We ran r²SCAN on Ca6Pd5In [Immm] and found that its spectral extent of optical hyperbolicity is 0.00 eV and its average interband contribution to Im(ε) in the 800–2500 nm range is 37. When the Sr-Ag-In compound SrAg5In [I-4m2] is calculated with r²SCAN, the enthalpy of formation is -0.20 eV atom⁻¹. When copper oxide (Cu3O2) [R-3m] is calculated with HSE06, the computed single-spin-channel band gap is 2.88 eV. When Mg2IrAu [I4/mmm] is calculated with r²SCAN, the imaginary dielectric function ε2 (interband only) at 3 eV is 9.8 and the imaginary dielectric function ε2 (interband only) at 5 eV is 4.0.